DFT-HSE06 run on N4 P2 Pb1 (Ama2) finished: theoretical bandgap = 4.19 eV
DFT-HSE06 run on Na2SbAsSe4 (P1) finished: theoretical bandgap = 1.54 eV